Compound, Space group, Theory, Remark, ΔE vs. FCC [meV/atom]
Au, R-3m, HSE12s, doubtful: it includes the strain energy of another functional's geometry, 13.50